Calculated properties

DFT-r2SCAN predicts that NbP in I41md has a Nb 4d PDOS at E_F (states/eV/Nb atom) of 0.093 and a P 3p PDOS at E_F (states/eV/P atom) of 0.012. DFT-r2SCAN gives LaScZn17 in R3m a La 5d PDOS at E_F (states/eV/La atom) of 0.64, a La 4f PDOS at E_F (states/eV/La atom) of 0.078, a Sc 3d PDOS at E_F (states/eV/Sc atom) of 0.82 and a Zn 3d PDOS at E_F (states/eV/Zn atom) of 0.005.